Computed values

According to DFT-LDA, the neutral Va_Si defect (site 3 of 7) in Si7CGe6 (R3m) (42-atom cell) has a density of states within about 0.4 eV of the Fermi level of 0.212 states/eV per atom.
At the RPBE level, a (10-10)-oriented surface of L11 NiCu (R-3m) (4.3 Å film) shows a work function of 4.58 eV.